Simulation summary

SrCu2SiS4 (I-42m), substitutional antimony on the silicon site (Sb(Si)), 1/4 substitution; HSE06; theoretical largest eigenvalue gap in the neighborhood of the Fermi level 1.371 eV; theoretical energy of the lowest unoccupied state relative to the highest occupied state 0.000 eV [expt.: undoped SrCu2SiS4 (trigonal): band gap 3.4 eV]
FeCo4Pd3Pt3Cu (Pm); PBEsol; theoretical electronic band gap 0.00 eV
Cu3SbS4 (P-43m), Ge substituting for Sb, 1 in 4; r2SCAN; N(E) within ~0.4 eV of E_F 0.369 states/eV per atom
Y2CoS2Te2O14 (P-1), La substituting for Y, 1 in 4; PBEsol+DMFT; largest long-lived d-shell local moment in the paramagnetic state 2.863 μ_B; maximum instantaneous local moment of a d shell 2.889 μ_B
Sr3ZnIn (Cmcm); r2SCAN+D3(BJ)-ATM+SOC; theoretical electronic band gap 0.00 eV
TiPtTe4 (P-3m1), substitutional aluminum on the platinum site (Al(Pt)), 1/4 substitution; rVV10; N(E) within ~0.4 eV of E_F 0.550 states/eV per atom
Rb2NaCuF6 (Fm-3m), Cd substituting for Cu, 1 in 4; r2SCAN; net magnetic moment of the simulation cell (spin only) 5.003 μ_B; maximum spin magnetic moment on a single atom 1.141 μ_B
Cs2RuO2Cl4 (I4/mmm); r2SCAN; formation energy from the elements -1.46 eV/atom
AgVF6 (C2/m), neutral V vacancy, 32-atom cell; PBEsol (remark: doubtful: the moment doesn't fit the electron count, so bands are partly filled on this k-mesh); net magnetic moment of the simulation cell (spin only) 2.575 μ_B; maximum spin magnetic moment on a single atom 0.399 μ_B
Rh3Ni (Fmmm); PET-OMat-S (machine-learned potential); Voigt–Reuss–Hill shear modulus 121.2 GPa; aggregate Young's modulus Y (VRH) 310.3 GPa; c11 344.6 GPa; c12 183.2 GPa; c13 177.1 GPa; c33 348.4 GPa
Ba4Sr3Ca2(010) (C2/m), film thickness 13.3 Å; r2SCAN; WF 2.53 eV
Pd5Sn (R32), Au substituting for Pd (next to 10 Pd and 2 Sn), 1 in 20; HSE06; N(E) within ~0.4 eV of E_F 0.413 states/eV per atom
ZnSnPSb (Cc); r2SCAN; m_e* 0.05 mₑ
RhPtPd6 (P4/mmm), substitutional nickel on the palladium site (Ni(Pd)) (next to 8 Pd, 2 Pt and 2 Rh), 1/24 substitution; PBEsol; length of lattice vector a 3.856 angstrom; lattice parameter c 7.722 angstrom; average distance from the impurity site to the 12 nearest atoms 2.693 angstrom; lattice volume change on a per-atom basis -0.705 %
Rb3NbS2Te2 (Fmm2); r2SCAN+rVV10; formation energy from the elements -1.24 eV/atom
Co5Pd4Ni3 (Cm), neutral cobalt monovacancy (V(Co)) (next to 6 Co, 1 Ni and 5 Pd), 36-atom supercell, elemental reference states; MACE-MPA-0 (machine-learned potential); ΔE_f 1.15 eV
Li2PdI6 (P-31m), 2D slab, 2L; mBEEF; theoretical E_g (direct) 1.279 eV
RaB2PbO6 (R-3), substitutional silicon on the boron site (Si(B)), 1/8 substitution; DD-PBE0; theoretical largest eigenvalue gap in the neighborhood of the Fermi level 2.218 eV; theoretical energy of the lowest unoccupied state relative to the highest occupied state 2.014 eV; net magnetic moment of the simulation cell (spin only) 1 μ_B; maximum spin magnetic moment on a single atom 0.194 μ_B
ScPdCuNi3 (R3m); PBEsol; N(E) within ~0.4 eV of E_F 1.182 states/eV per atom; mixing energy relative to ScPdNi4 and ScPdCu4 in the F-43m structure 3.617 meV per atom
Rh2ZnB(110) (Cmcm), film thickness 8.4 Å; r2SCAN; N(E) within ~0.2 eV of E_F 0.401 states/eV per atom
MgZnV2O6 (Amm2); DD-PBE0; net magnetization 0.20 μB per atom
Hf2PtS6 (P-3m1), As substituting for S (site 3 of 3), 1 in 24; HSE06+D3(BJ); ΔE_sub 3.27 eV
ZrAuAl (F-43m); MACE-MPA-0 (machine-learned potential); longitudinal wave velocity of the polycrystalline aggregate 4.512 km/s; S-wave velocity of the polycrystalline material 2.378 km/s; Debye temperature from elastic wave velocities 285.8 K
TaCu(100) (P4/nmm), film thickness 11.1 Å; r2SCAN; WF 4.22 eV